Relaxed structures from a DFT study of H2O adsorbed on Mo(110) precovered with 1.8 CH2CHCHCH2 per nm²

They can include metastable forms and reference structures, such as a clean host or a free molecule. Learned potentials proposed many of the starting structures, and made any amorphous part.

A slab (C8H14Mo64O), relaxed in rev-vdW-DF2 with the first 32 atoms held:
87
Lattice="10.9074 0 0 -3.6358 10.2836 0 0 0 22.5" pbc="T T F"
Mo 0 0 6
Mo 2.727 0 6
Mo 5.454 0 6
Mo 8.181 0 6
Mo -0.909 2.571 6
Mo 1.818 2.571 6
Mo 4.545 2.571 6
Mo 7.272 2.571 6
Mo -1.818 5.142 6
Mo 0.909 5.142 6
Mo 3.636 5.142 6
Mo 6.363 5.142 6
Mo -2.727 7.713 6
Mo 0 7.713 6
Mo 2.727 7.713 6
Mo 5.454 7.713 6
Mo 0.909 1.285 8.226
Mo 3.636 1.285 8.226
Mo 6.363 1.285 8.226
Mo 9.089 1.285 8.226
Mo 0 3.856 8.226
Mo 2.727 3.856 8.226
Mo 5.454 3.856 8.226
Mo 8.181 3.856 8.226
Mo -0.909 6.427 8.226
Mo 1.818 6.427 8.226
Mo 4.545 6.427 8.226
Mo 7.272 6.427 8.226
Mo -1.818 8.998 8.226
Mo 0.909 8.998 8.226
Mo 3.636 8.998 8.226
Mo 6.363 8.998 8.226
Mo 0.018 0.02 10.433
Mo 4.56 2.596 10.432
Mo 7.292 2.562 10.443
Mo 5.47 0.003 10.459
Mo -0.908 2.575 10.462
Mo 1.834 2.565 10.48
Mo 0.904 5.144 10.452
Mo 6.364 5.133 10.484
Mo 3.598 5.152 10.466
Mo 9.069 5.155 10.489
Mo 0.019 7.701 10.465
Mo 2.701 7.726 10.491
Mo 5.463 7.693 10.47
Mo 8.161 7.719 10.454
Mo -0.881 10.254 10.452
Mo 4.57 10.267 10.47
Mo 5.505 3.785 12.54
Mo 6.436 1.244 12.578
Mo 0.943 1.277 12.597
Mo -0.016 3.824 12.607
Mo 8.183 3.835 12.632
Mo 2.649 3.855 12.622
Mo -0.923 6.366 12.563
Mo 4.497 6.394 12.582
Mo -1.784 8.96 12.563
Mo 3.652 1.302 12.665
Mo 9.053 1.283 12.651
Mo 1.796 6.4 12.704
Mo 0.872 9.036 12.748
Mo 3.637 9.005 12.653
Mo 6.37 9.008 12.687
Mo 7.2 6.432 12.759
C 3.361 2.569 14.549
C 2.781 1.217 14.629
C 5.843 6.387 14.583
C 5.391 8.886 14.599
C -0.448 8.997 14.598
C 5.964 10.242 14.594
H 4.71 6.289 14.662
H -1.574 8.933 14.695
C 3.696 0.076 14.752
H 8.835 0.75 14.806
H 2.593 3.363 14.761
C 6.314 7.758 14.768
H 1.716 1.104 14.931
H 4.305 8.749 14.856
H 1.105 5.462 15.04
O 1.546 6.347 15.043
H 4.288 2.758 15.111
H 10.498 0.119 15.205
H 6.272 5.612 15.229
H -0.013 8.215 15.231
H 4.6 0.227 15.353
H 2.458 6.192 15.364
H 7.181 7.92 15.42

A slab (C8H14Mo64O), relaxed in rev-vdW-DF2 with the first 32 atoms held:
87
Lattice="10.9074 0 0 -3.6358 10.2836 0 0 0 22.5" pbc="T T F"
Mo 0 0 6
Mo 2.727 0 6
Mo 5.454 0 6
Mo 8.181 0 6
Mo -0.909 2.571 6
Mo 1.818 2.571 6
Mo 4.545 2.571 6
Mo 7.272 2.571 6
Mo -1.818 5.142 6
Mo 0.909 5.142 6
Mo 3.636 5.142 6
Mo 6.363 5.142 6
Mo -2.727 7.713 6
Mo 0 7.713 6
Mo 2.727 7.713 6
Mo 5.454 7.713 6
Mo 0.909 1.285 8.226
Mo 3.636 1.285 8.226
Mo 6.363 1.285 8.226
Mo 9.089 1.285 8.226
Mo 0 3.856 8.226
Mo 2.727 3.856 8.226
Mo 5.454 3.856 8.226
Mo 8.181 3.856 8.226
Mo -0.909 6.427 8.226
Mo 1.818 6.427 8.226
Mo 4.545 6.427 8.226
Mo 7.272 6.427 8.226
Mo -1.818 8.998 8.226
Mo 0.909 8.998 8.226
Mo 3.636 8.998 8.226
Mo 6.363 8.998 8.226
Mo 4.55 2.58 10.45
Mo 7.271 2.571 10.421
Mo 9.994 2.564 10.449
Mo 6.367 5.157 10.449
Mo 0 7.711 10.412
Mo -0.911 10.268 10.449
Mo -0.002 0.007 10.467
Mo 1.817 2.57 10.497
Mo -1.805 5.147 10.465
Mo 3.638 5.135 10.468
Mo 0.912 5.161 10.454
Mo 2.722 7.713 10.49
Mo 5.452 7.712 10.497
Mo 8.173 7.718 10.493
Mo 1.805 10.28 10.464
Mo 4.549 10.261 10.458
Mo 6.457 1.278 12.53
Mo 8.083 3.862 12.533
Mo 0.946 1.273 12.63
Mo 9.134 1.279 12.624
Mo 2.702 3.875 12.629
Mo 5.409 3.881 12.647
Mo -0.931 6.432 12.645
Mo 1.811 6.383 12.604
Mo 4.537 6.423 12.63
Mo -1.804 9.046 12.585
Mo 0.923 8.997 12.638
Mo 3.666 1.327 12.731
Mo -0.034 3.814 12.725
Mo 7.285 6.46 12.69
Mo 3.601 8.931 12.693
Mo 6.36 9.01 12.704
C 5.255 0.716 14.423
C -0.393 2.253 14.447
C 9.292 4.411 14.425
H 6.212 1.376 14.505
C 4.033 2.879 14.459
H 8.341 3.744 14.506
C -1.937 5.855 14.588
C 1.93 9.553 14.585
H 9.524 1.706 14.651
H 5.025 3.427 14.662
C 4.098 1.457 14.868
C -0.454 3.673 14.865
H 7.887 5.987 14.863
H 3.005 9.4 14.874
H 0.405 1.679 14.967
H 3.241 3.45 14.988
H 5.875 8.126 15.142
O 6.294 9.016 15.058
H -1.345 6.426 15.324
H 7.247 8.881 15.251
H 1.322 8.981 15.306
H 3.39 1.046 15.592
H 0.256 4.083 15.588

A slab (C8H14Mo64O), relaxed in rev-vdW-DF2 with the first 32 atoms held:
87
Lattice="10.9074 0 0 -3.6358 10.2836 0 0 0 22.5" pbc="T T F"
Mo 0 0 6
Mo 2.727 0 6
Mo 5.454 0 6
Mo 8.181 0 6
Mo -0.909 2.571 6
Mo 1.818 2.571 6
Mo 4.545 2.571 6
Mo 7.272 2.571 6
Mo -1.818 5.142 6
Mo 0.909 5.142 6
Mo 3.636 5.142 6
Mo 6.363 5.142 6
Mo -2.727 7.713 6
Mo 0 7.713 6
Mo 2.727 7.713 6
Mo 5.454 7.713 6
Mo 0.909 1.285 8.226
Mo 3.636 1.285 8.226
Mo 6.363 1.285 8.226
Mo 9.089 1.285 8.226
Mo 0 3.856 8.226
Mo 2.727 3.856 8.226
Mo 5.454 3.856 8.226
Mo 8.181 3.856 8.226
Mo -0.909 6.427 8.226
Mo 1.818 6.427 8.226
Mo 4.545 6.427 8.226
Mo 7.272 6.427 8.226
Mo -1.818 8.998 8.226
Mo 0.909 8.998 8.226
Mo 3.636 8.998 8.226
Mo 6.363 8.998 8.226
Mo 1.816 2.543 10.429
Mo -0.005 7.684 10.429
Mo 0.006 -0.001 10.46
Mo 4.534 2.568 10.467
Mo 7.253 2.607 10.476
Mo 9.987 2.573 10.472
Mo -1.815 5.141 10.458
Mo 0.932 5.112 10.471
Mo 3.664 5.135 10.461
Mo 6.363 5.144 10.469
Mo 2.716 7.706 10.464
Mo 8.155 7.724 10.476
Mo 5.436 7.752 10.482
Mo -0.882 10.255 10.472
Mo 1.851 10.276 10.454
Mo 4.558 10.282 10.478
Mo 3.676 1.241 12.617
Mo 0.956 1.271 12.574
Mo 6.382 1.333 12.588
Mo 9.156 1.318 12.563
Mo -0.028 3.907 12.646
Mo 8.192 3.9 12.616
Mo -0.873 6.4 12.569
Mo 1.85 6.378 12.614
Mo 7.325 6.426 12.568
Mo 4.556 6.463 12.591
Mo -1.827 9.058 12.634
Mo 2.722 3.821 12.682
Mo 0.91 8.969 12.681
Mo 6.374 9.022 12.693
Mo 3.597 9.052 12.735
Mo 5.433 3.924 12.756
C 6.851 0.052 14.577
C 1.41 3.753 14.578
C 2.495 4.747 14.615
C 4.989 5.197 14.598
C -0.371 8.901 14.578
C 0.714 9.895 14.612
H 6.56 1.144 14.689
H 4.678 6.287 14.695
H 0.406 4.207 14.794
C 3.872 4.271 14.771
H -1.371 9.369 14.781
C 2.092 9.415 14.754
H 4.111 0.673 14.876
H 2.254 5.809 14.876
O 6.395 9.139 15.05
H 7.042 9.885 15.053
H 1.549 2.833 15.161
H 5.865 5.058 15.244
H -0.24 7.981 15.164
H 4.098 10.174 15.207
H 6.922 8.338 15.258
H 4.024 3.386 15.399
H 2.245 8.53 15.384

A slab (C8H14Mo64O), relaxed in rev-vdW-DF2 with the first 32 atoms held:
87
Lattice="10.9074 0 0 -3.6358 10.2836 0 0 0 22.5" pbc="T T F"
Mo 0 0 6
Mo 2.727 0 6
Mo 5.454 0 6
Mo 8.181 0 6
Mo -0.909 2.571 6
Mo 1.818 2.571 6
Mo 4.545 2.571 6
Mo 7.272 2.571 6
Mo -1.818 5.142 6
Mo 0.909 5.142 6
Mo 3.636 5.142 6
Mo 6.363 5.142 6
Mo -2.727 7.713 6
Mo 0 7.713 6
Mo 2.727 7.713 6
Mo 5.454 7.713 6
Mo 0.909 1.285 8.226
Mo 3.636 1.285 8.226
Mo 6.363 1.285 8.226
Mo 9.089 1.285 8.226
Mo 0 3.856 8.226
Mo 2.727 3.856 8.226
Mo 5.454 3.856 8.226
Mo 8.181 3.856 8.226
Mo -0.909 6.427 8.226
Mo 1.818 6.427 8.226
Mo 4.545 6.427 8.226
Mo 7.272 6.427 8.226
Mo -1.818 8.998 8.226
Mo 0.909 8.998 8.226
Mo 3.636 8.998 8.226
Mo 6.363 8.998 8.226
Mo 0.026 7.734 10.442
Mo 5.488 7.719 10.442
Mo 0.005 0 10.451
Mo 2.699 0.012 10.461
Mo 5.447 0.005 10.483
Mo 8.18 0.001 10.47
Mo -0.903 2.564 10.466
Mo 1.776 2.566 10.464
Mo 4.525 2.571 10.454
Mo 7.235 2.573 10.472
Mo -1.809 5.118 10.462
Mo 3.654 5.143 10.457
Mo 0.912 5.159 10.461
Mo 6.364 5.159 10.453
Mo -2.702 7.703 10.481
Mo 2.752 7.705 10.476
Mo 9.086 1.22 12.567
Mo 3.647 1.296 12.628
Mo 6.381 1.271 12.634
Mo 8.159 3.823 12.586
Mo 2.628 3.877 12.556
Mo 7.259 6.414 12.641
Mo -1.873 8.994 12.62
Mo 0.965 8.992 12.583
Mo 3.624 9.029 12.622
Mo 6.35 8.955 12.594
Mo 0.897 1.266 12.674
Mo 5.419 3.815 12.71
Mo -0.077 3.897 12.731
Mo -0.888 6.449 12.677
Mo 4.526 6.412 12.663
Mo 1.886 6.479 12.672
C 5.073 2.258 14.427
C 3.868 4.427 14.436
H 2.909 3.768 14.518
H 4.071 1.717 14.628
C 9.485 3.825 14.583
C 3.557 5.872 14.618
C -1.871 6.327 14.586
C -1.288 7.678 14.569
H 8.362 3.714 14.7
C -0.952 5.197 14.758
H 7.949 6.2 14.846
H -2.063 8.47 14.759
H 5.866 1.672 14.944
C 5.026 3.674 14.858
H 2.487 6.029 14.909
H 0.239 0.391 15.048
O 0.758 1.23 15.026
H 1.68 0.974 15.245
H -0.953 3.051 15.201
H -0.388 7.853 15.175
H 4.176 6.443 15.331
H -0.079 5.365 15.401
H 5.741 4.065 15.587

A slab (C8H14Mo64O), relaxed in rev-vdW-DF2 with the first 32 atoms held:
87
Lattice="10.9074 0 0 -3.6358 10.2836 0 0 0 22.5" pbc="T T F"
Mo 0 0 6
Mo 2.727 0 6
Mo 5.454 0 6
Mo 8.181 0 6
Mo -0.909 2.571 6
Mo 1.818 2.571 6
Mo 4.545 2.571 6
Mo 7.272 2.571 6
Mo -1.818 5.142 6
Mo 0.909 5.142 6
Mo 3.636 5.142 6
Mo 6.363 5.142 6
Mo -2.727 7.713 6
Mo 0 7.713 6
Mo 2.727 7.713 6
Mo 5.454 7.713 6
Mo 0.909 1.285 8.226
Mo 3.636 1.285 8.226
Mo 6.363 1.285 8.226
Mo 9.089 1.285 8.226
Mo 0 3.856 8.226
Mo 2.727 3.856 8.226
Mo 5.454 3.856 8.226
Mo 8.181 3.856 8.226
Mo -0.909 6.427 8.226
Mo 1.818 6.427 8.226
Mo 4.545 6.427 8.226
Mo 7.272 6.427 8.226
Mo -1.818 8.998 8.226
Mo 0.909 8.998 8.226
Mo 3.636 8.998 8.226
Mo 6.363 8.998 8.226
Mo 4.545 2.559 10.435
Mo -1.815 5.148 10.439
Mo 0.899 5.144 10.447
Mo -2.718 7.708 10.402
Mo 1.817 10.275 10.448
Mo 2.718 0.021 10.47
Mo 8.173 0.014 10.463
Mo -0.901 2.567 10.498
Mo 1.805 2.574 10.462
Mo 7.265 2.56 10.453
Mo 6.372 5.147 10.461
Mo 3.616 5.157 10.474
Mo -0.002 7.712 10.487
Mo 2.727 7.719 10.489
Mo 5.45 7.72 10.476
Mo 7.27 10.274 10.469
Mo 5.36 3.877 12.541
Mo 3.672 1.323 12.574
Mo 9.139 1.292 12.641
Mo 0.011 3.87 12.607
Mo 2.676 3.92 12.579
Mo -0.893 6.397 12.598
Mo 7.21 6.413 12.601
Mo 0.914 9.04 12.629
Mo 3.661 9.025 12.627
Mo 6.305 9.047 12.595
Mo 6.412 1.291 12.651
Mo 8.153 3.834 12.703
Mo 1.843 6.441 12.7
Mo 4.561 6.5 12.711
Mo -1.837 8.969 12.669
Mo 0.987 1.276 12.772
C 7.801 2.301 14.441
C 6.589 4.463 14.411
H 5.636 3.792 14.499
C 2.387 1.288 14.587
C 6.265 5.905 14.577
C -1.397 7.725 14.565
C -0.814 9.073 14.566
H 3.517 1.378 14.68
H 6.807 1.76 14.654
C 7.75 3.723 14.849
H 5.173 6.037 14.833
H -0.647 6.922 14.771
H 0.276 9.21 14.813
C -1.729 10.202 14.758
H 8.601 1.728 14.959
O 1.798 6.635 15.04
H 2.637 7.151 15.103
H 1.955 2.057 15.238
H -2.297 7.582 15.176
H 2.028 5.71 15.278
H 6.827 6.474 15.337
H -2.597 10.032 15.405
H 8.469 4.134 15.563
